Computed values

DFT-PBEsol run on wurtzite AlN containing 16.7 at.% lanthanum relative to total cations, (0001) film, -2% epitaxial strain, one Al40La8N48 SQS supercell (remark: the same calculation in r2SCAN+rVV10 missed its lab check) finished: high-frequency dielectric constant perpendicular to the c axis = 5.65, high-frequency dielectric constant parallel to the c axis = 5.83
HSE06 (partly with r²SCAN force constants) + T-matrix and Boltzmann transport run on monoclinic hafnium(IV) oxide, Al substitutional on Hf, +1 charge state, 1 × 10²⁰ defects per cm³, excluding phonon scattering by free carriers (remark: the same calculation in r2SCAN missed its lab check on dopants that give free carriers; the defect's scattering is probably a little low; the host's anharmonic force constants fit less well than usual; rough, as a distortion around the defect is nearly unstable) finished: defect contribution to the mean phonon scattering rate at 1.5 THz = 29 ns⁻¹, defect contribution to the mean phonon scattering rate at 2 THz = 100 ns⁻¹, defect contribution to the mean phonon scattering rate at 3 THz = 66 ns⁻¹, defect contribution to the mean phonon scattering rate at 4 THz = 95 ns⁻¹, defect contribution to the mean phonon scattering rate at 6 THz = 110 ns⁻¹, defect contribution to the mean phonon scattering rate at 8 THz = 130 ns⁻¹
DFT-PBEsol run on anatase TiO2:Y,F (1 Y replacing Ti, 1 F replacing O, 8-formula-unit cell), most stable configuration found, fully relaxed cell, P1 symmetry, ideal anatase axes with a ≤ b (remark: the same calculation in PBEsol on the r2SCAN+rVV10 structure missed its lab check; functionals give different space groups) finished: optical dielectric constant ε_opt (E ∥ a) = 5.75, high-frequency dielectric constant along b = 6.23, high-frequency dielectric constant along c = 5.65
vdW-DF2 run on HfCp(NMe2)3 adsorbed on TiN(111), with a full layer of O in the places of the next N, and H on one O in three, coverage 0.62 × 10¹⁴ cm⁻², molecular state (remark: not checked against measurements; an idealized termination; at best metastable, as a reacted form is lower in r2SCAN+rVV10) finished: E_ads (negative for stable adsorption) = -1.05 eV
PBEsol ΔSCF on r²SCAN+rVV10 geometries run on α-cristobalite SiO2(101) slab with single (Q3) silanols at a coverage of 4.9 nm⁻², Cl atom (in Cl2HOSi; bonded to Si; one of 2 alike) of the adsorbed product of the step O-SiCl3* + H2O → O-SiCl2(OH)* + HCl (earlier: SiCl4 binds at O-H and loses Cl as HCl), areal coverage of 0.61 per square nanometer (remark: its lab check passed, but had no case like this; the product may have lower forms) finished: Cl 2p3/2 binding energy (referenced to the vacuum level of the adsorbate-free surface, calibrated to one measured line) = 205.85 eV
r²SCAN+rVV10 + transition-state theory with a kT/h prefactor run on regular Hf-O bond near the interface of monoclinic HfO2(001) on amorphous SiO2, 0.3 Å into the monoclinic HfO2 from interface 1, total charge 0, reaction: Hf-O + H2 → Hf-H + H-O (remark: one path at one site in one model; not checked against measurements) finished: lg(k_f/s⁻¹), ZPE-corrected, at 125 °C = -9.1, lg(k_f/s⁻¹), ZPE-corrected, at 400 °C = 0.1, zero-point-corrected log10 of the reverse reaction rate in s⁻¹ at 125 °C = 8.0, zero-point-corrected log10 of the reverse reaction rate in s⁻¹ at 400 °C = 10.2
r²SCAN + SOC + Boltzmann transport with a constant mean free path run on monoclinic SrCu2Sn2 (space group No. 12), r2SCAN-relaxed structure, b < c < a (remark: the same calculation in r2SCAN missed its lab check) finished: ordinary R_H at 295 K (low-field limit, directional average, negative if electron-like) = 2.18 ×10⁻¹⁰ m³/C
r²SCAN+rVV10 run on wurtzite GaN containing 8.33 at.% yttrium relative to total cations, (0001) film, -2% epitaxial strain, one Ga44Y4N48 SQS supercell (remark: this method missed its lab check) finished: high-frequency dielectric constant perpendicular to the c axis = 5.47, high-frequency dielectric constant parallel to the c axis = 5.75
r²SCAN+rVV10 run on bare Mo(110), inhibitor layer of 2,2,6,6-tetramethyl-3,5-heptanedione (enol) (bound by Hthd → C11H19O2* + ½ H2), 1.54 nm² cell (remark: this method missed its lab check on layers' densities and losses) finished: ΔE per molecule added, θ = 0 → 0.7 nm⁻² = -3.84 eV, ΔE per molecule added, θ = 0.7 → 1.3 nm⁻² = -3.81 eV, ΔE per molecule added, θ = 1.3 → 2 nm⁻² = -1.69 eV
r²SCAN+rVV10 run on clean Ru(0001), Al atom (bonded to 3 C, and to 3 Ru of the surface) of intact adsorbed AlEt3, areal coverage of 0.99 per square nanometer (remark: partly dissociated, with a bond stretched by over 18%) finished: minimum bond distance r_min(Al–C) = 1.98 Å, largest bonded Al–C distance = 2.34 Å, shortest Al–Ru_surf bond distance = 2.51 Å, longest Al–Ru(surf) bond length = 2.55 Å, height relative to the topmost heavy atom of the surface before adsorption = 2.0 Å
LAK on r²SCAN geometries run on low-density a-InGaZnO4 (ρ = 5.53 g/cm³), O atom (bonded to 2 In and 1 Ga; 3.34 Å from the defect) at an O vacancy holding two H (charge +2; as one H on metal and a hydroxyl; the missing O was bonded to 1 In and 2 Ga; nearest metals Ga at 1.7 Å, In at 2.2 Å, Ga at 2.5 Å, Zn at 3.0 Å and Ga at 3.5 Å) (remark: such values missed their lab check; a learned potential made the glass) finished: ¹⁷O QCC (C_Q) = 4.07 MHz
PBE0-D3(BJ)/SMD//B3LYP-D4 with no outer waters run on aqueous conversion of [Ni(C3H2O4)2(H2O)2]²⁻ (octahedral, triplet, ligand bound by 4 carboxyl O) to [Ni(C3H2O4)2(H2O)3]²⁻ (octahedral, triplet, ligand bound by 3 carboxyl O), balanced by liquid water; ligand, in any protonation state: malonate (remark: not checked against measurements) finished: standard Gibbs free energy change at 25 °C = 21.9 kJ mol⁻¹
PBE0-D3(BJ) run on gas-phase reaction TiBr4 + H2S → TiBr3(SH) + HBr (remark: not checked against measurements) finished: ΔH_rxn at 298 K = 53.0 kJ mol⁻¹, reaction entropy at 298 K and 1 bar = 20 J/(mol K)
r²SCAN on r²SCAN+rVV10 geometries run on hydrogen-passivated Si(111) surface with one H per outermost Si atom, reacted MoO2Cl2 (split into Cl2MoO (on H and Si) and O (on Si)), areal coverage of 0.87 per square nanometer (remark: other products may be lower) finished: ΔE_vac relative to the adsorbate-free surface = 1.28 eV
ωB97M-V/SMD//B3LYP-D4 run on second transition state in the aqueous cleavage of the Si-N bond of Si(NH2)(OH)2-NH2 (a cluster model of silicon nitride) by F⁻, 3 further explicit waters, etchant at 1 mol/L, associative path; at this point: H transfer finished: Wiberg bond order between the central Si and the leaving N = 0.53, q_IAO(central Si) = 1.84 e, leaving N atom charge (IAO) = -0.90 e
DD-r²SCAN run on β-trisilicon tetranitride (space group No. 176), O substitutional on N, on N bonded to 3 Si at 1.74 Å on average, magnetization 1 μB per cell at charge -2 and 0 μB per cell at charge -3, not the lowest-energy form at charge -2 (remark: it has rearranged away from the named sites; one charge is never the lowest (negative U)) finished: mass-weighted structural difference ΔQ = (Σ m_i ΔR_i²)^½ between charge states -2 and -3 = 1.47 amu^½ Å, maximum displacement of any atom between the q = -2 and q = -3 geometries = 0.19 Å